DFT results

[r²SCAN] Ce6Mg23Si (Fm-3m): Vzz(Si) = 0.00 ×10²¹ V/m²
[r²SCAN] Sc2CrRh5B2 (P4/mbm, #127): Vzz(Sc) = 1.75 ×10²¹ V/m², Sc quadrupolar asymmetry parameter ηQ = 0.66, magnitude of the Sc quadrupole coupling constant = 9.32 MHz, highest zero-field quadrupole resonance frequency of the Sc nuclei = 1.90 MHz, Vzz(Cr) = 2.98 ×10²¹ V/m², Cr quadrupolar asymmetry parameter ηQ = 0.04
[r2SCAN+rVV10] AgHg2Br5 (Cm, #8): Vzz(Ag) = -4.29 ×10²¹ V/m², Ag quadrupolar asymmetry parameter ηQ = 0.90
[r2SCAN+rVV10] AlGeTe (R-3m, #166): Vzz(Al) = -3.00 ×10²¹ V/m², Al quadrupolar asymmetry parameter ηQ = 0.00, magnitude of the Al quadrupole coupling constant = 10.6 MHz, highest zero-field quadrupole resonance frequency of the Al nuclei = 3.19 MHz, Vzz(Ge) = -6.41 ×10²¹ V/m², Ge quadrupolar asymmetry parameter ηQ = 0.00
[r²SCAN] RaCl2·H2O (Pnma, #62): Vzz(Ra) = -11.1 ×10²¹ V/m², Ra quadrupolar asymmetry parameter ηQ = 0.68, Vzz(O) = -14.4 ×10²¹ V/m², O quadrupolar asymmetry parameter ηQ = 0.81, magnitude of the O quadrupole coupling constant = 8.89 MHz, highest zero-field quadrupole resonance frequency of the O nuclei = 2.43 MHz
[r2SCAN+U] AgFeP2O7 (P21/c, #14): Vzz(Ag) = -7.57 ×10²¹ V/m², Ag quadrupolar asymmetry parameter ηQ = 0.25, Vzz(Fe) = 0.85 ×10²¹ V/m², Fe quadrupolar asymmetry parameter ηQ = 0.89
[r²SCAN] Nb6WRh (Pm-3, #200): Vzz(Nb) = 12.3 ×10²¹ V/m², Nb quadrupolar asymmetry parameter ηQ = 0.21, magnitude of the Nb quadrupole coupling constant = 95.0 MHz, highest zero-field quadrupole resonance frequency of the Nb nuclei = 15.8 MHz, Vzz(W) = 0.00 ×10²¹ V/m², Vzz(Rh) = 0.00 ×10²¹ V/m²
[r²SCAN] ErCo2B2 (I4/mmm, #139): Vzz(Co) = 1.27 ×10²¹ V/m², Co quadrupolar asymmetry parameter ηQ = 0.00, magnitude of the Co quadrupole coupling constant = 12.9 MHz, highest zero-field quadrupole resonance frequency of the Co nuclei = 2.77 MHz, Vzz(B) = 1.01 ×10²¹ V/m², B quadrupolar asymmetry parameter ηQ = 0.00